First-principles data

| Formula | Case | Functional | Remark | Energy relative to the polar Pca21 film [meV per formula unit] |
|---|---|---|---|---|
| antipolar orthorhombic (Pbca) Hf0.5Zr0.5O2 with Ga on 6.25% of the cation sites and compensating vacancies on 1.56% of the O sites | clamped to the polar phase's (111) plane at 0% biaxial strain, in its own lowest orientation, one quasi-random Hf15Zr15Ga2O63 cell | HSE06 on r2SCAN+rVV10 geometries | not checked against measurements | 3.7 |
| Ti-doped antipolar orthorhombic Pbca ZrO2 with 6.25% of the cation sites occupied by Ti | clamped to the polar phase's (001) plane at +1% biaxial strain, in its own lowest orientation, one quasi-random Zr30Ti2O64 cell | DFT (r2SCAN) | not checked against measurements | 0.1 |
| tetragonal (P42/nmc) ZrO2 with Y on 6.25% of the cation sites and compensating vacancies on 1.56% of the O sites | clamped to the polar phase's (001) plane at +1% biaxial strain, in its own lowest orientation, one quasi-random Zr30Y2O63 cell | DFT (r2SCAN) | the same calculation in r2SCAN+rVV10 missed its lab check; the tetragonal cell has distorted in this method | 15.0 |
| HfO2, polar orthorhombic phase (Pca21) | clamped to the polar phase's (001) plane at +2% biaxial strain, in its own lowest orientation | RPA@r2SCAN on r2SCAN+rVV10 geometries | not checked against measurements | -13.4 |
| Pca2₁ HfO2 with 3.12% Mg on cation sites, compensated by vacancies on 1.56% of O sites | clamped to the polar phase's (111) plane at +2% biaxial strain, in its own lowest orientation, one quasi-random Hf31MgO63 cell | HSE06 on r2SCAN+rVV10 geometries | not checked against measurements | 0.0 |
| Ge-doped antipolar orthorhombic Pbca ZrO2 with 6.25% of the cation sites occupied by Ge | clamped to the polar phase's (111) plane at +1% biaxial strain, in its own lowest orientation, one quasi-random Zr30Ge2O64 cell | r2SCAN+rVV10 | not checked against measurements | 31.5 |
| Pca2₁ HfO2 with 3.12% Ba on cation sites, compensated by vacancies on 1.56% of O sites | clamped to the polar phase's (001) plane at -1% biaxial strain, in its own lowest orientation, one quasi-random Hf31BaO63 cell | r2SCAN+rVV10 | not checked against measurements | 0.0 |
| orthorhombic Hf0.5Zr0.5O2 (space group Pbca, antipolar) | clamped to the polar phase's (111) plane at +1% biaxial strain, in its own lowest orientation, one quasi-random Hf16Zr16O64 cell | HSE06 on r2SCAN+rVV10 geometries | not checked against measurements | -5.4 |
| scandium-doped o-Hf0.5Zr0.5O2 (Pbcn), dopant content 6.25% of cation sites, compensating oxygen-vacancy content 1.56% of oxygen sites | clamped to the polar phase's (001) plane at -3% biaxial strain, in its own lowest orientation, one quasi-random Hf15Zr15Sc2O63 cell | DFT (r2SCAN) | not checked against measurements | 4.3 |
| cerium-doped Hf0.5Zr0.5O2, monoclinic P21/c polymorph, 6.25% cation-site doping | clamped to the polar phase's (001) plane at +2% biaxial strain, in its own lowest orientation, one quasi-random Hf15Zr15Ce2O64 cell | DFT (r2SCAN) | not checked against measurements | -73.2 |
| antipolar orthorhombic (Pbca) ZrO2 doped with 6.25 cat.% Sc, charge-compensated by oxygen vacancies on 1.56% of the O sites | clamped to the polar phase's (111) plane at +3% biaxial strain, in its own lowest orientation, one quasi-random Zr30Sc2O63 cell | DFT-PBEsol | not checked against measurements; the polar phase is strongly distorted | 7.3 |
| antipolar orthorhombic (Pbca) Hf0.5Zr0.5O2 doped with 6.25 cat.% Gd, charge-compensated by oxygen vacancies on 1.56% of the O sites | clamped to the polar phase's (001) plane at +1% biaxial strain, in its own lowest orientation, one quasi-random Hf15Zr15Gd2O63 cell | DFT-PBEsol | not checked against measurements | -12.9 |
| tetragonal (P42/nmc) ZrO2 with Ce on 6.25% of the cation sites | clamped to the polar phase's (111) plane at 0% biaxial strain, in its own lowest orientation, one quasi-random Zr30Ce2O64 cell | DFT (r2SCAN) | the same calculation in r2SCAN+rVV10 missed its lab check | 21.8 |
| tetragonal (P42/nmc) ZrO2 with Si on 6.25% of the cation sites | clamped to the polar phase's (001) plane at -2% biaxial strain, in its own lowest orientation, one quasi-random Zr30Si2O64 cell | HSE06 on r2SCAN+rVV10 geometries | the same calculation in r2SCAN+rVV10 missed its lab check | -44.7 |
| P42/nmc tetragonal Hf0.5Zr0.5O2, Mg on 3.12% of cation sites, compensating O vacancies on 1.56% of O sites | clamped to the polar phase's (111) plane at +3% biaxial strain, in its own lowest orientation, one quasi-random Zr16Hf15MgO63 cell | DFT (LDA) | the same calculation in r2SCAN+rVV10 missed its lab check; the tetragonal cell is distorted, and is tetragonal only on average | -10.5 |
| antipolar orthorhombic (Pbca) ZrO2 doped with 3.12 cat.% Ba, charge-compensated by oxygen vacancies on 1.56% of the O sites | clamped to the polar phase's (111) plane at +1% biaxial strain, in its own lowest orientation, one quasi-random Zr31BaO63 cell | HSE06 on r2SCAN+rVV10 geometries | not checked against measurements | -2.9 |
| Mg-doped monoclinic ZrO2 (P21/c) with Mg on 3.12% of cation sites and charge-compensating vacancies on 1.56% of O sites | clamped to the polar phase's (111) plane at +2% biaxial strain, in its own lowest orientation, one quasi-random Zr31MgO63 cell | DFT (r2SCAN) | not checked against measurements | -12.4 |
| antipolar orthorhombic (Pbca) ZrO2 doped with 3.12 cat.% Sr, charge-compensated by oxygen vacancies on 1.56% of the O sites | clamped to the polar phase's (111) plane at -1% biaxial strain, in its own lowest orientation, one quasi-random Zr31SrO63 cell | DFT (r2SCAN) | not checked against measurements | -14.1 |
| Ce-doped antipolar orthorhombic Pbca HfO2 with 6.25% of the cation sites occupied by Ce | clamped to the polar phase's (001) plane at -2% biaxial strain, in its own lowest orientation, one quasi-random Hf30Ce2O64 cell | DFT (LDA) | not checked against measurements | -44.5 |
| antipolar orthorhombic (Pbca) Hf0.5Zr0.5O2 doped with 6.25 cat.% Y, charge-compensated by oxygen vacancies on 1.56% of the O sites | clamped to the polar phase's (111) plane at +1% biaxial strain, in its own lowest orientation, one quasi-random Hf15Zr15Y2O63 cell | r2SCAN+rVV10 | not checked against measurements | -11.4 |
| ZrO2 (polar orthorhombic, No. 29) doped with Y and Nb on 6.25% and 6.25% of the cation sites respectively | clamped to the polar phase's (001) plane at 0% biaxial strain, in its own lowest orientation, one quasi-random Zr28Y2Nb2O64 cell | DFT (r2SCAN) | not checked against measurements | 0.0 |
| antipolar orthorhombic (Pbca) HfO2 doped with 3.12 cat.% Ca, charge-compensated by oxygen vacancies on 1.56% of the O sites | clamped to the polar phase's (001) plane at +2% biaxial strain, in its own lowest orientation, one quasi-random Hf31CaO63 cell | DFT (LDA) | not checked against measurements | -30.2 |
| antipolar orthorhombic (Pbca) Hf0.5Zr0.5O2 with Ca on 3.12% of the cation sites and compensating vacancies on 1.56% of the O sites | clamped to the polar phase's (001) plane at -3% biaxial strain, in its own lowest orientation, one quasi-random Zr16Hf15CaO63 cell | DFT (LDA) | not checked against measurements | -87.3 |
| P42/nmc tetragonal ZrO2, Al on 6.25% of cation sites, compensating O vacancies on 1.56% of O sites | clamped to the polar phase's (001) plane at -3% biaxial strain, in its own lowest orientation, one quasi-random Zr30Al2O63 cell | HSE06 on r2SCAN+rVV10 geometries | the same calculation in r2SCAN+rVV10 missed its lab check | -34.9 |
| P42/nmc tetragonal HfO2, Sr on 3.12% of cation sites, compensating O vacancies on 1.56% of O sites | clamped to the polar phase's (111) plane at -3% biaxial strain, in its own lowest orientation, one quasi-random Hf31SrO63 cell | DFT (LDA) | the same calculation in r2SCAN+rVV10 missed its lab check; the tetragonal cell is distorted, and is tetragonal only on average | -3.2 |
| Al-doped monoclinic HfO2 (P21/c) with Al on 6.25% of cation sites and charge-compensating vacancies on 1.56% of O sites | clamped to the polar phase's (001) plane at -2% biaxial strain, in its own lowest orientation, one quasi-random Hf30Al2O63 cell | HSE06 on r2SCAN+rVV10 geometries | not checked against measurements | -52.4 |
| tetragonal (P42/nmc) Hf0.5Zr0.5O2 with Ge on 6.25% of the cation sites | clamped to the polar phase's (111) plane at +2% biaxial strain, in its own lowest orientation, one quasi-random Hf15Zr15Ge2O64 cell | r2SCAN+rVV10 | this method missed its lab check; the tetragonal cell is distorted, and is tetragonal only on average | -8.1 |
| t-phase HfO2 (space group P42/nmc) with 6.25 cation% Ti | clamped to the polar phase's (001) plane at -2% biaxial strain, in its own lowest orientation, one quasi-random Hf30Ti2O64 cell | DFT-PBEsol | the same calculation in r2SCAN+rVV10 missed its lab check; the tetragonal cell is distorted, and is tetragonal only on average | 38.9 |
| monoclinic (P21/c) HfO2 with uncompensated vacancies on 1.56% of the O sites | clamped to the polar phase's (001) plane at -2% biaxial strain, in its own lowest orientation, Hf32O63 cell | DFT (LDA) | not checked against measurements | -34.8 |